Computed values

r2SCAN meta-GGA run on nickel disilicide [Fm-3m], Bi-on-Si substitution (Bi_Si) finished: Bader charge on Bi = 0.33 e, local magnetic moment on Bi = 0 Bohr magnetons, V_rel = 19.2 Å³, shortest bismuth-nickel distance = 2.53 Å, shortest bismuth-silicon distance = 2.83 Å
r2SCAN meta-GGA run on diamond-cubic Ge [Fd-3m], B on Ge's site next to Bi on Ge's site, at the measured lattice, charge 0, atom: Bi with 1 B at 2.41 Å and 3 Ge at 2.70 Å, part of the defect finished: ground-state partial charge on bismuth from Bader analysis = 0.14 e